First-principles data

Calculations on the band of the Si-O stretch of OH bonded to Hf and Si (one mode per cell) at the reacting site after the step O-HfCl3* + tBuOH → O-HfCl2(OtBu)* + HCl (earlier: HfCl4 binds at O-H and loses Cl as HCl) on hydroxylated α-cristobalite SiO2(101) (single silanols, 4.9 OH/nm²) (slab model with a cell area of 1.6 nm²) with r²SCAN+rVV10 (remark: not checked against measurements; the product may have lower forms) yield an infrared intensity per cell for polarization perpendicular to the surface of 47 km/mol.